First-principles data

r²SCAN molecular dynamics run on MoS2, recoiling Mo atom, 2H polytype, bonded to 6 S, 150-atom cell at 0 K, at r2SCAN+rVV10's lattice, kicked about 3° off the line of one of its bonds, towards that neighbour, 3° from pointing at a bonded neighbour, 130° from the c axis, on a line that passes 0.1 Å from the S atom 2.4 Å ahead, one trajectory after a recoil of 17.2 eV finished: number of atoms left out of place (interstitial, shifted or on another element's site) = 2, number of atoms that took a like atom's site = 0.00, final distance of the struck atom from its site = 1.7 Å